Computed values

crystal; symmetry; system; functional; remark; theoretical E_gap [eV]
Al2AgAu2Sr; -; film with its surfaces parallel to the (11-20) planes, about 9 Å thick, with Li for the outermost Ag; hybrid DFT (HSE06); -; 0.00
Al4ZnNi (110); I41/amd, #141; 4.1 Å film; DFT (r2SCAN); -; 0.00
Y6Sb5Se; C2/m; -; r2SCAN+SOC; -; 0.00
Mo5Ta; C2/m, #12; -; DFT-PBEsol; -; 0.00
NiHf2C (001); Cmcm, #63; 10.1 Å film; hybrid DFT (HSE06); -; 0.00
β-USi2 (11-20); P6/mmm, #191; 10.0 Å film; mTASK; -; 0.00
Ge9C; -; (010) film, about 8 Å thick, with Sn for the outermost Ge; DFT (r2SCAN); doubtful: this method may have relaxed the cell to another structure than the given one; 0.22
Ag2Au4Ca; I4/mmm, #139; -; DFT (LDA); -; 0.00
Sn3Au2LiSr3; R32, #155; -; HSEsol+SOC; -; 0.00
Sn2Pd4Mg; R-3m, #166; -; DFT (r2SCAN); -; 0.00
ZnCaSrN2; I4mm, #107; -; DFT-PBEsol; -; 0.84
Pd4NiCoFe4Mn2; Pmm2, #25; -; HSE03; -; 0.00
CuZrSiP (100); P4/nmm, #129; 5.3 Å film; DFT (LDA); -; 0.00
Te2As2S; C2/m, #12; -; DD-r2SCANH; -; 0.72
AlTi2; P-62m, #189; -; SG4; -; 0.00
Y2Sb; -; film with its surfaces parallel to the (001) planes, about 8 Å thick, with Sc for the outermost Y; DFT-PBEsol; -; 0.00
AgCuBrCl3; P1, #1; -; r2SCAN+D3(BJ); doubtful: a missing or small moment may come from starting with too little spin, or none; 0.00
Cs2PbF2Cl2; I4/mmm; -; DFT-PBEsol; -; 3.17
ordered Mg0.5Cd0.25Zn0.25Te; R3m, #160; -; HISS; -; 2.42
AgSrP (11-20); P63/mmc, #194; 6.5 Å film; DFT-PBEsol; doubtful: the gap is so narrow that the bands may be crossed or inverted; 0.06
MgPSe3; R-3, #148; two-dimensional crystal, 1 layer; HSE06+D3; -; 3.09
Sn2GaLa6 (10-10); P-62m, #189; 7.1 Å film; DFT (r2SCAN); -; 0.00
In4Au4Ag5Ni3; P-43m, #215; -; DFT (LDA); -; 0.00
SnGeSe4; P-42c; (101) surface, 15.1 Å film; hybrid DFT (HSE06); -; 1.18